MoCuAl4 (#123), Cu-site Mn (MnCu), 1 out of 4
functional: WC
remark: doubtful: it includes the strain energy of another functional's geometry
substitution energy: 1.39 eV

ZrIr2Ni (#123), Ni-site Ag (AgNi), 1 out of 8
functional: MACE-MPA-0 (machine-learned potential)
substitution energy: 1.13 eV